DFT results

Compound  System  Theory  Remark  Result
amorphous In-Ga oxide (In:Ga = 1:5)  O atom (bonded to 3 Ga; 3.96 Å from the defect) at interstitial H (charge -1; as a hydroxyl; nearest metals Ga at 2.3 Å, Ga at 2.5 Å, Ga at 2.6 Å, Ga at 2.7 Å and Ga at 2.7 Å)  HSE06 on r2SCAN geometries  such values missed their lab check; a learned potential made the glass; metals trap two of the electrons, and in HSE06 such forms are almost never as stable as charge +1; includes a lasting rearrangement of the glass  ¹⁷O quadrupolar coupling constant C_Q 2.92 MHz
amorphous indium-zinc oxide (2:1 In:Zn)  O atom (bonded to 1 In and 3 Zn; 3.02 Å from the defect) at an O vacancy holding two H (charge 0; as two H on metals; the missing O was bonded to 1 In and 2 Zn; nearest metals Zn at 2.0 Å, In at 2.1 Å, Zn at 2.3 Å, In at 3.4 Å and In at 3.4 Å)  r2SCAN  such values missed their lab check; a learned potential made the glass  ¹⁷O quadrupolar coupling constant C_Q 2.66 MHz; EFG tensor asymmetry 0.53
amorphous gallium-zinc oxide (1:1 Ga:Zn)  O atom (bonded to 2 Ga and 1 Zn at 1.85 to 1.97 Å), pristine, quenched model 4  r2SCAN  such values missed their lab check; a learned potential made the glass  ¹⁷O quadrupolar coupling constant C_Q 4.77 MHz; EFG tensor asymmetry 0.88
amorphous In-Ga-Zn oxide (In:Ga:Zn = 3:2:1)  O atom (bonded to 3 In and 1 Zn; 2.90 Å from the defect) at an O vacancy holding one H (charge +1; as H on metal; the missing O was bonded to 2 In, 1 Ga and 1 Zn; nearest metals Ga at 1.9 Å, Zn at 2.1 Å, In at 2.3 Å, In at 2.7 Å and In at 3.2 Å)  HSE06 on r2SCAN geometries  such values missed their lab check; a learned potential made the glass; the sign means little, as η is near 1  ¹⁷O quadrupolar coupling constant C_Q -2.21 MHz
melt-quenched amorphous InGaZnO₄ (quench rate 3 K/ps)  O atom (bonded to 1 In and 2 Ga; 1.99 Å from the defect) at an O vacancy (charge +2; the missing O was bonded to 2 In and 1 Ga; nearest metals Ga at 2.3 Å, In at 2.5 Å, Zn at 2.6 Å, In at 2.9 Å and Zn at 3.2 Å)  HSE06 on r2SCAN geometries  such values missed their lab check; a learned potential made the glass; includes a lasting rearrangement of the glass  ¹⁷O quadrupolar coupling constant C_Q 4.70 MHz
amorphous gallium-zinc oxide (2:1 Ga:Zn)  O atom (bonded to 2 Ga and 1 Zn; 3.53 Å from the defect) at interstitial H (charge -1; as a hydroxyl; nearest metals Ga at 2.4 Å, Zn at 2.4 Å, Zn at 2.5 Å, Ga at 3.0 Å and Ga at 3.4 Å)  r2SCAN  such values missed their lab check; a learned potential made the glass; metals trap two of the electrons; includes a lasting rearrangement of the glass  ¹⁷O quadrupolar coupling constant C_Q 6.15 MHz; EFG tensor asymmetry 0.22
amorphous multicomponent oxide with In, Ga and Zn cations in a mole ratio of 1:3:2  O atom (bonded to 2 Ga and 1 Zn at 1.80 to 2.00 Å), pristine, quenched model 6  HSE06 on r2SCAN geometries  such values missed their lab check; a learned potential made the glass; the sign means little, as η is near 1  ¹⁷O quadrupolar coupling constant C_Q 5.61 MHz
amorphous multicomponent oxide with In, Ga and Zn cations in a mole ratio of 3:1:1  O atom (bonded to 1 In, 1 Ga and 2 Zn; 2.54 Å from the defect) at an O vacancy with one H 3.9 Å away (charge +1; as H on metal; the missing O was bonded to 1 In and 3 Zn; the metals nearest to the vacant site are Zn at 2.0 Å, Zn at 2.1 Å, Zn at 2.4 Å, In at 2.5 Å and In at 3.0 Å)  HSE06 on r2SCAN geometries  such values missed their lab check; a learned potential made the glass  ¹⁷O quadrupolar coupling constant C_Q -3.17 MHz
amorphous Ga-Zn oxide (Ga:Zn = 1:2)  O atom (bonded to 4 Zn; 2.64 Å from the defect) at an O vacancy with one H 2.6 Å away (charge -1; as H on metal; the missing O was bonded to 4 Zn; the metals nearest to the vacant site are Zn at 1.5 Å, Zn at 1.6 Å, Zn at 1.8 Å, Zn at 2.1 Å and Zn at 3.5 Å)  r2SCAN  such values missed their lab check; a learned potential made the glass; metals trap two of the electrons, and in HSE06 such forms are almost never as stable as charge +1  ¹⁷O quadrupolar coupling constant C_Q -3.44 MHz; EFG tensor asymmetry 0.48
amorphous multicomponent oxide with In, Ga and Zn cations in a mole ratio of 2:1:3  O atom (bonded to 2 In and 2 Zn; 3.43 Å from the defect) at interstitial H (charge -1; as a hydroxyl; nearest metals Zn at 2.5 Å, Zn at 2.6 Å, Zn at 2.6 Å, Ga at 2.7 Å and In at 2.7 Å)  LAK on r2SCAN geometries  such values missed their lab check; a learned potential made the glass; it may ionize in a larger cell; metals trap two of the electrons, and in HSE06 such forms are almost never as stable as charge +1; the sign means little, as η is near 1  ¹⁷O quadrupolar coupling constant C_Q -1.95 MHz
amorphous Ga-Zn oxide (Ga:Zn = 5:1)  O atom (bonded to 2 Ga and 1 Zn; 2.10 Å from the defect) at an O vacancy holding two H (charge +2; as one H on metal and a hydroxyl; the missing O was bonded to 2 Ga and 1 Zn; nearest metals Ga at 1.8 Å, Ga at 2.1 Å, Zn at 2.5 Å, Ga at 2.9 Å and Ga at 3.1 Å)  HSE06 on r2SCAN geometries  such values missed their lab check; a learned potential made the glass  ¹⁷O quadrupolar coupling constant C_Q -4.85 MHz
amorphous In-Ga oxide (In:Ga = 2:1)  O atom (bonded to 2 In and 1 Ga; to 3 In and 1 Ga without the defect; 2.85 Å from the defect) at an O vacancy holding one H (charge +1; as H on metal; the missing O was bonded to 1 In and 2 Ga; nearest metals Ga at 1.9 Å, Ga at 2.5 Å, In at 2.6 Å, In at 2.9 Å and Ga at 3.6 Å)  r2SCAN  such values missed their lab check; a learned potential made the glass  ¹⁷O quadrupolar coupling constant C_Q 4.69 MHz; EFG tensor asymmetry 0.81
amorphous multicomponent oxide with In, Ga and Zn cations in a mole ratio of 1:4:1  O atom (bonded to 2 Ga and 2 Zn; 2.55 Å from the defect) at an O vacancy with one H 2.5 Å away (charge +1; as H on metal; the missing O was bonded to 3 Ga; the metals nearest to the vacant site are Ga at 1.8 Å, Ga at 2.2 Å, Ga at 2.3 Å, Zn at 2.8 Å and Ga at 3.1 Å)  r2SCAN  such values missed their lab check; a learned potential made the glass  ¹⁷O quadrupolar coupling constant C_Q -2.32 MHz; EFG tensor asymmetry 0.53
amorphous gallium-zinc oxide (1:5 Ga:Zn)  O atom (bonded to 2 Ga and 1 Zn; 3.46 Å from the defect) at an O vacancy (charge +2; the missing O was bonded to 2 Ga and 1 Zn; nearest metals Ga at 1.9 Å, Zn at 2.2 Å, Zn at 3.3 Å, Zn at 3.5 Å and Zn at 3.5 Å)  HSE06 on r2SCAN geometries  such values missed their lab check; a learned potential made the glass; includes a lasting rearrangement of the glass  ¹⁷O quadrupolar coupling constant C_Q 5.60 MHz
amorphous multicomponent oxide with In, Ga and Zn cations in a mole ratio of 5:1:6  O atom (bonded to 2 In, 1 Ga and 1 Zn; 3.85 Å from the defect) at an O vacancy holding one H (charge -1; as H on metal; the missing O was bonded to 4 In; nearest metals In at 1.5 Å, In at 2.1 Å, In at 2.2 Å, In at 2.5 Å and Zn at 3.7 Å)  LAK on r2SCAN geometries  such values missed their lab check; a learned potential made the glass; it may ionize in a larger cell; metals trap two of the electrons, and in HSE06 such forms are almost never as stable as charge +1  ¹⁷O quadrupolar coupling constant C_Q -2.61 MHz
amorphous indium-gallium oxide (1:2 In:Ga)  O atom (bonded to 2 Ga at 1.83 Å), pristine, quenched model 7  HSE06 on r2SCAN geometries  such values missed their lab check; a learned potential made the glass  ¹⁷O quadrupolar coupling constant C_Q 4.92 MHz
amorphous indium-zinc oxide (5:1 In:Zn)  O atom (bonded to 3 In and 1 Zn at 2.01 to 2.36 Å), pristine, quenched model 5  HSE06 on r2SCAN geometries  such values missed their lab check; a learned potential made the glass  ¹⁷O quadrupolar coupling constant C_Q 1.77 MHz
amorphous multicomponent oxide with In, Ga and Zn cations in a mole ratio of 4:1:1  O atom (bonded to 4 In; to 2 In and 1 Ga without the defect; 1.91 Å from the defect) at an O vacancy with one H 3.5 Å away (charge -1; as H on metal; the missing O was bonded to 2 In and 1 Ga; the metals nearest to the vacant site are In at 1.7 Å, In at 1.8 Å, In at 2.1 Å, In at 3.0 Å and In at 3.6 Å)  r2SCAN  such values missed their lab check; a learned potential made the glass; it may ionize in a larger cell; metals trap two of the electrons, and in HSE06 such forms are almost never as stable as charge +1; the sign means little, as η is near 1  ¹⁷O quadrupolar coupling constant C_Q 3.02 MHz; EFG tensor asymmetry 0.96
amorphous In₂O₃ (a-In₂O₃)  O atom (bonded to 3 In; 2.53 Å from the defect) at an O vacancy (charge +2; the missing O was bonded to 4 In; nearest metals In at 2.5 Å, In at 2.5 Å, In at 2.5 Å, In at 2.7 Å and In at 3.5 Å)  r2SCAN  such values missed their lab check; a learned potential made the glass  ¹⁷O quadrupolar coupling constant C_Q 4.97 MHz; EFG tensor asymmetry 0.88
amorphous indium-zinc oxide (1:5 In:Zn)  O atom (bonded to 2 In and 1 Zn; 3.15 Å from the defect) at an O vacancy (charge +2; the missing O was bonded to 2 In and 2 Zn; nearest metals In at 2.4 Å, In at 2.5 Å, Zn at 2.6 Å, Zn at 2.6 Å and Zn at 3.4 Å)  LAK on r2SCAN geometries  such values missed their lab check; a learned potential made the glass  ¹⁷O quadrupolar coupling constant C_Q 4.88 MHz
amorphous indium-zinc oxide (1:2 In:Zn)  O atom (bonded to 2 In and 2 Zn at 1.90 to 2.61 Å), pristine, quenched model 3  r2SCAN  such values missed their lab check; a learned potential made the glass  ¹⁷O quadrupolar coupling constant C_Q 2.92 MHz; EFG tensor asymmetry 0.69
amorphous multicomponent oxide with In, Ga and Zn cations in a mole ratio of 1:3:6  O atom (bonded to 2 In and 1 Ga; 1.66 Å from the defect) at interstitial H (charge -1; as a hydroxyl; nearest metals Ga at 2.5 Å, Zn at 2.5 Å, In at 3.0 Å, In at 3.0 Å and Ga at 3.0 Å)  HSE06 on r2SCAN geometries  such values missed their lab check; a learned potential made the glass; it may ionize in a larger cell; metals trap two of the electrons, and in HSE06 such forms are almost never as stable as charge +1  ¹⁷O quadrupolar coupling constant C_Q 2.75 MHz
amorphous indium-gallium oxide (1:1 In:Ga)  O atom (bonded to 2 In and 1 Ga; 3.28 Å from the defect) at an O vacancy with one H 2.6 Å away (charge -1; as H on metal; the missing O was bonded to 2 In and 1 Ga; the metals nearest to the vacant site are Ga at 1.6 Å, In at 1.9 Å, In at 2.0 Å, Ga at 3.6 Å and In at 3.7 Å)  LAK on r2SCAN geometries  such values missed their lab check; a learned potential made the glass; metals trap two of the electrons, and in HSE06 such forms are almost never as stable as charge +1  ¹⁷O quadrupolar coupling constant C_Q 4.00 MHz
amorphous multicomponent oxide with In, Ga and Zn cations in a mole ratio of 2:3:1  O atom (bonded to 3 In and 1 Ga; 3.51 Å from the defect) at interstitial H (charge -1; as H on metal; nearest metals Ga at 1.5 Å, Ga at 2.5 Å, Ga at 2.7 Å, In at 2.9 Å and In at 3.2 Å)  r2SCAN  such values missed their lab check; a learned potential made the glass; usually not the lowest form at this charge  ¹⁷O quadrupolar coupling constant C_Q 2.14 MHz; EFG tensor asymmetry 0.62